{"compound": "V_N near the Al2SiO5/GaN(0001) interface", "system": "6.2 Å into the GaN from interface 2 (N-face (000-1) GaN against Al2SiO5), site bonded to 4 Ga", "method": "HSE06", "remark": "one site in one model; this method missed its lab check", "vertical charge transition level above the GaN VBM (charge +1 → 0) [eV]": 3.73, "E(q = 0, geometry of q = +1) − E(q = 0, relaxed geometry) [eV]": 0.75, "vertical charge transition level above the GaN VBM (charge 0 → +1) [eV]": 2.13, "E(q = +1, geometry of q = 0) − E(q = +1, relaxed geometry) [eV]": 0.85, "mass-weighted displacement ΔQ between charge states +1 and 0 [amu^½ Å]": 3.4}
{"compound": "V_N near the Al0.5Ga0.5N/GaN(0001) interface, with the Al0.5Ga0.5N pseudomorphic", "system": "3.6 Å into the GaN from interface 2 (N-face (000-1) GaN against Al0.5Ga0.5N), site bonded to 4 Ga", "method": "HSE06", "remark": "one site in one model; a metastable level; this method missed its lab check", "vertical charge transition level above the GaN VBM (charge +2 → +1) [eV]": 1.39, "E(q = +1, geometry of q = +2) − E(q = +1, relaxed geometry) [eV]": 0.96, "vertical charge transition level above the GaN VBM (charge +1 → +2) [eV]": -0.42, "E(q = +2, geometry of q = +1) − E(q = +2, relaxed geometry) [eV]": 0.84, "mass-weighted displacement ΔQ between charge states +2 and +1 [amu^½ Å]": 3.8}